bare (0001) face of ruthenium, inhibitor layer of iodoethane (bound by EtI → C2H4* + I* + ½ H2), 1.57 nm² cell, 0.6 molecules per nm² / r²SCAN+rVV10 (remark: the first product reacted further) / mean d_C-Ru at the adsorbate-surface interface 2.27 Å / average Bader charge on each molecule's largest adsorbed fragment -0.35 e / difference in cell dipole moment, inhibited minus uninhibited surface (positive if its positive end points outward) 0.46 e Å